{"compound": "MnBiCu2Se4", "space_group": "I-42m", "method": "PBEsol", "volume [Å³/atom]": 23.7}
{"compound": "Pb5Se6", "space_group": "C2/m", "method": "HSE06", "density of states within about 0.4 eV of the Fermi level [states/eV per atom]": 0.486}
{"compound": "HfTi2N2", "space_group": "Immm", "method": "r2SCAN+SOC", "formation energy [eV/atom]": -1.68}
{"compound": "Gd2Pd6In", "space_group": "P-3m1", "system": "-0.75% uniaxial strain along [0001]", "method": "HSE06", "computed band gap [eV]": 0.00}
{"compound": "BaSeCl", "space_group": "C2/m", "system": "same cell size and shape as BaSCl", "method": "HSE06", "computed band gap [eV]": 2.72}
{"compound": "Heusler SnCuNi2", "system": "+1% axial strain in the [110] direction", "method": "r2SCAN", "density [g/cm³]": 9.604, "mean distance to the nearest neighbour [Å]": 2.561, "shortest distance from Sn to its first shell of neighbours [Å]": 2.562, "longest distance from Sn to its first shell of neighbours [Å]": 2.564, "mean transverse strain [%]": -0.446}
{"compound": "Y2C3N6", "space_group": "C2/m", "system": "+2% uniaxial strain along [010], other dimensions held", "method": "r2SCAN", "remark": "doubtful", "hole mass (harmonic mean over directions) [m_e]": 1.608}
{"compound": "TiSe2", "space_group": "R-3m", "system": "+2.4% biaxial strain in the (0001) plane, other dimensions held", "method": "SOGGA", "mean Fermi velocity [10⁵ m/s]": 3.254}
{"compound": "CaScMn2Ge2", "space_group": "P-3m1", "method": "PBEsol", "formation energy [eV/atom]": -0.35}
{"compound": "La2Pt3Cd3", "space_group": "Amm2", "method": "MACE-MPA-0 (machine-learned potential)", "volume [Å³/atom]": 23.6}
{"compound": "Al5Ag3PtIr", "space_group": "P4mm", "method": "BEEF-vdW", "volume [Å³/atom]": 16.1}
{"compound": "SnHf2SSe5", "space_group": "P3m1", "method": "r2SCAN+D3(BJ)", "mean electron effective mass [m_e]": 0.44}
{"compound": "tetragonal strontium stannate", "system": "under biaxial strain of +1.5% in the (001) plane", "method": "BLYP+D3(BJ)", "computed band gap [eV]": 1.47, "measured": "unstrained SrSnO3 (perovskite, Pnma): optical gap = 4.06 eV"}
{"compound": "CaLi2AsP", "space_group": "Fmm2", "system": "ordered, space group Fmm2", "method": "HSE06", "remark": "doubtful: it includes the strain energy of another functional's geometry", "energy relative to the I4mm order [meV/atom]": -1.171}
{"compound": "SrBa2YTe4", "space_group": "P2/m", "system": "on the lattice of SrCa2YTe4", "method": "PBEsol", "elastic Debye temperature [K]": 225.2}
{"compound": "rhombohedral perovskite potassium niobate", "system": "under biaxial strain of -4.5% in the (11-20) plane, other dimensions fixed", "method": "LDA", "computed smallest direct gap [eV]": 2.611}
{"compound": "SnGa5Ba5", "space_group": "P-6m2", "system": "under biaxial strain of +2.4% in the (0001) plane", "method": "r2SCAN", "computed band gap [eV]": 0.00}
{"compound": "HgSrBaGe", "space_group": "F-43m", "system": "same cell size and shape as BaSrHgSn", "method": "PBEsol", "shear modulus (Hill average) [GPa]": 16.34, "Young's modulus (Hill average) [GPa]": 39.79, "elastic constant C11 [GPa]": 48.01, "elastic constant C12 [GPa]": 11.24, "elastic constant C44 [GPa]": 15.10, "Poisson's ratio (Hill average)": 0.218}
{"compound": "MoNb3Hf2C4", "space_group": "P3m1", "method": "HSE06", "computed band gap [eV]": 0.00}
{"compound": "N-niobium pentoxide", "space_group": "C2/m", "method": "HISS", "computed smallest direct gap [eV]": 4.341, "hole mass (harmonic mean over directions) [m_e]": 9.225, "measured": "Nb2O5 (orthorhombic, Pbam): band gap = 3.5 eV"}
{"compound": "Cu2C2N2TeSe", "space_group": "P3m1", "method": "MGGAC", "computed band gap [eV]": 1.66}
{"compound": "C6H3Cl2NO2", "space_group": "P21/m", "system": "under an applied pressure of 6 GPa", "method": "r2SCAN+D3(BJ)", "lowest optical phonon at the zone centre (negative if imaginary) [cm⁻¹]": 42.67}
{"compound": "RuZr6C", "space_group": "P-1", "method": "PBEsol", "remark": "without LO-TO splitting", "highest zone-center phonon frequency [cm-1]": 634}
{"compound": "PbCd2HgSe4", "space_group": "Aem2", "method": "PBEsol", "formation energy [eV/atom]": -0.37}
{"compound": "Al2GeS", "space_group": "I-42d", "system": "at 4 GPa", "method": "PET-OMAD-S (machine-learned potential)", "elastic constant C44 [GPa]": 38.31, "Poisson's ratio (Hill average)": 0.337, "longitudinal speed of sound in a polycrystal [km/s]": 6.138, "transverse speed of sound in a polycrystal [km/s]": 3.040, "elastic Debye temperature [K]": 370.3}
{"compound": "AgCu2AsSe4", "space_group": "P-42m", "method": "r2SCAN", "remark": "doubtful: it relaxed to a cell whose proportions differ from the given one's by over 8%", "density of states within about 0.2 eV of the Fermi level [states/eV per atom]": 0.578}
{"compound": "Ga2Cu3Au3", "space_group": "Pmmm", "method": "PBEsol", "bulk modulus [GPa]": 152}
{"compound": "HfZr3Mo2Si4", "space_group": "Immm", "method": "HSE06", "remark": "doubtful: it includes the strain energy of another functional's geometry", "energy relative to the Amm2 order [meV/atom]": 0.219}
{"compound": "WNiAs2", "space_group": "P63/mmc", "method": "PBEsol", "remark": "without LO-TO splitting", "highest zone-center phonon frequency [cm-1]": 269}
{"compound": "VTi3N2", "space_group": "Imma", "method": "optB88-vdW", "density of states within about 0.4 eV of the Fermi level [states/eV per atom]": 0.601}
{"compound": "Ga3Ni10Nd", "space_group": "Fmm2", "method": "PBE", "volume [Å³/atom]": 13.1}
{"compound": "AuBi", "space_group": "P21/m", "method": "WC", "density of states within about 0.2 eV of the Fermi level [states/eV per atom]": 0.386, "mean Fermi velocity [10⁵ m/s]": 10.08}